Computed values

wurtzite aluminium nitride [No. 186], Fe_Al, charge state -1, 4 unpaired electrons, free-carrier scattering neglected, defect concentration 1 × 10²⁰ cm⁻³ by r2SCAN + T-matrix and Boltzmann transport (remark: this method missed its lab check on dopants that give free carriers; the defect's scattering is probably a little low; leaves out scattering by the defect's spin or reorientation) → avg. phonon-defect scattering rate (ΔIFC only, f = 2 THz) 0.28 ns⁻¹, avg. phonon-defect scattering rate (ΔIFC only, f = 3 THz) 1.6 ns⁻¹, avg. phonon-defect scattering rate (ΔIFC only, f = 4 THz) 9.5 ns⁻¹, avg. phonon-defect scattering rate (ΔIFC only, f = 6 THz) 110 ns⁻¹, avg. phonon-defect scattering rate (ΔIFC only, f = 8 THz) 85 ns⁻¹, avg. phonon-defect scattering rate (ΔIFC only, f = 12 THz) 82 ns⁻¹
amorphous multicomponent oxide with In, Ga and Zn cations in a mole ratio of 10:1:1, Zn atom (neighbours O at 1.95, 2.01 and 2.03 Å; H at 1.61 Å; nearest metal Ga at 2.91 Å; 1.61 Å from the defect) at an O vacancy holding two H (charge 0; as two H on metals; the missing O was bonded to 2 In, 1 Ga and 1 Zn; nearest metals Ga at 2.2 Å, Zn at 2.2 Å, In at 2.2 Å, In at 2.3 Å and In at 3.6 Å) by r2SCAN ΔSCF (remark: not checked against measurements; a learned potential made the glass) → Zn 2p binding energy relative to the average for zinc in the defect-free film 0.24 eV
polar orthorhombic (Pca21) Hf0.5Zr0.5O2 with Sn on 6.25% of the cation sites, 0 GPa, one Hf15Zr15Sn2O64 quasirandom supercell, spatially uniform +P to −P switching, cross-plane oxygen motion through Pbcm by PBEsol (remark: the same calculation in r2SCAN+rVV10 missed its lab check; real films switch at far lower fields) → intrinsic coercive field from max. dE/dP along the path, forward switching 15.5 MV/cm, intrinsic coercive field from the maximum slope of the switching path, backward 15.6 MV/cm
aqueous-phase hydrolysis of the Sc-O linkage by water in the ScF2(H2O)-OSc(OH)2(H2O) cluster representing Sc2O3, extra explicit H2O: 3, medium: pure water, reaction: hydrolysis by ωB97M-V/SMD//B3LYP-D4 (remark: this method missed its lab check; the metal has fewer neighbors than in many solids, so may react far more easily than its film; the metal may hold too few waters; ωB97M-V's barriers on metals are below measured ones; forms with a further bridge, which can be much lower, were left out) → Δ‡G at 25 °C (greatest increase from the reactants or any preceding local minimum) 56.7 kJ/mol, log10 k (Eyring, per bond, k in s⁻¹, 25 °C, pure water) 2.9
monoclinic indium gallium zinc oxide (InGaZnO4) [No. 10], Al_Ga-F_i, Ga and Zn ordered in rows, charge 0, spin 1/2, about C1 symmetry, nucleus: O with 1 Ga at 1.87 Å and 2 Zn at 1.99 to 2.01 Å, 2.34 Å from the atom with the most spin by r2SCAN on HSE06 geometries (remark: in a test radical the isotropic part was over 25% off the all-electron value) → ¹⁷O isotropic hyperfine coupling constant -56.9 MHz, axial component of the ¹⁷O hyperfine tensor, (A∥ − A_iso)/2 -39.4 MHz
gas-phase reaction HCl + Si(NH2)4 → NH3 + SiCl(NH2)3, second reactant: a molecular model of an amino group; surface modeled: silicon nitride by PBE0-D3(BJ)//ωB97X-D3(BJ) (remark: not checked against measurements) → H(TS) − ΣH(isolated starting reactants) at 298 K for step 2 of 2 on the singlet path -23.4 kJ/mol
cubic cobalt monoaluminide (CoAl) [No. 221], unsupported (110) film with a thickness of 2.4 nm, made, 12 monolayers by PBEsol → relaxed interlayer distance between layers 1 and 2 from the top 2.012 Å, relaxed interlayer distance between layers 2 and 3 from the top 1.991 Å, relaxed interlayer distance between layers 3 and 4 from the top 1.996 Å
Si0.5Ge0.5(100)-(2×1), with one H on each dimer atom, etch step (*Ge)2(*SiH)GeF + HF(g) + H2O(g) → (*Ge)(*SiH)GeF2 + *GeH + H2O(g) (HF breaking the Ge-Ge back bond, with H2O as the proton's relay), cell area 1.22 nm² by ωB97M-V//r2SCAN+rVV10 (remark: not checked against measurements; one random arrangement of the alloy) → total binding energy of the two co-adsorbed molecules before reaction (negative if bound) -1.00 eV, ΔE (separated reactants → separated products) -0.02 eV, reaction energy from the separated reactants to the adsorbed products, before desorption -0.50 eV, E_des of the gaseous product 0.48 eV
the Si adatom on Si-terminated C40 VSi2(10-10), top atoms shifted to the lowest form found in the cut's own cell by RPBE (remark: the same calculation in r2SCAN missed its lab check on pure metals' adatoms; its lowest form is Si vacancy plus 2 × Si adatom; this form of the face wouldn't be stable in equilibrium) → migration energy Em for motion along [010] 0.96 eV, ETS − E(lowest metastable state) on the migration path along [010] 0.63 eV, E_saddle (along [010], relative to the unreconstructed defect) 0.63 eV
RuAl [Pm-3m], in uniaxial strain normal to (111), lateral lattice held by r²SCAN (remark: run without spin, though a magnetic state lies lower at the highest stress; past the first instability in r2SCAN) → strain energy at 36% tensile strain 814.4 meV per atom, strain energy at 39% tensile strain 896.5 meV per atom, strain energy at 42% tensile strain 978.0 meV per atom
transformation of surface-bound Mo(NH2)F6 into surface-bound Mo(HF)(NH)F5 on the Mo/N-terminated (001) facet of β-phase Mo2N by harmonic transition-state theory on r2SCAN+rVV10//rev-vdW-DF2 (remark: the same calculation in rev-vdW-DF2 missed its lab check on barriers; a bond is so stretched that an adsorbate may be little more than its pieces; may include the slab's own magnetism; only an estimate, as no saddle converged) → log10(k_−1/s⁻¹), reverse step, T = 300 °C 7.1
H-adsorbed monolayer MoS2 at a coverage of 5.7 H nm⁻², reaction H(g) → H(surface), cell area 1.40 nm² by rev-vdW-DF2//r2SCAN+rVV10 (remark: not checked against measurements; this coverage is unstable against its neighbours, or a lower structure was missed) → avg. reaction energy, zero to current coverage -1.10 eV
Cl substituting for Si at the coincidence interface of tetragonal WSi2(110) with Si-terminated 3C-SiC(111), areal solute density 1/0.71 nm⁻², commensurate 4:9 surface cells, θ = 0.2°, ε(SiC) = -1.7%, -2.5% by r²SCAN (remark: this method missed its lab check; an idealized interface, with no sites tried inside the SiC) → effect of solute on work of separation, per solute atom, Rice-Wang (positive = cohesion-enhancing, negative = embrittling), WSi2-side fracture surface carrying the solute -1.92 eV, change in work of separation per unit area, solute on the WSi2 fracture surface -0.43 J/m2
amorphous multicomponent oxide with In, Ga and Zn cations in a mole ratio of 1:1:2, O atom (bonded to 1 In, 1 Ga and 2 Zn; 2.72 Å from the defect) at an O vacancy holding one H (charge +1; as H on metal; the missing O was bonded to 1 In and 3 Zn; nearest metals Zn at 1.8 Å, In at 2.1 Å, Zn at 2.3 Å, Zn at 2.5 Å and Zn at 3.6 Å) by HSE06 on r2SCAN geometries (remark: such values missed their lab check; a learned potential made the glass) → ¹⁷O quadrupolar coupling constant C_Q 3.32 MHz
reaction C2HCl3(g) + e⁻ → CHClCCl(g) + Cl⁻(g), parent molecule: trichloroethylene by B2GP-PLYP-D3(BJ)//ωB97X-D3(BJ) (remark: not checked against measurements) → thermochemical onset at 0 K 0.25 eV
hybrid organosilica glass (SiCOH) with CH2 substituted for one in four bridging oxygens (simulation cell Si32C16O48H32), reaction Si-C + HF → Si-F + H-C of one molecule with one Si-C bond, one typical bond, r = 1.85 Å, θ(Si–C–X) = 105°/109°/118°, nearest neighbors of attacked Si: 2 O and 2 C, of leaving C: 2 H and 2 Si by transition-state theory on r2SCAN+rVV10 (remark: not checked against measurements; the glass is a bond-switching model; no tunnelling or back reaction) → log10 of the attempt frequency in s⁻¹ at 900 °C, including the zero-point energy factor 12.7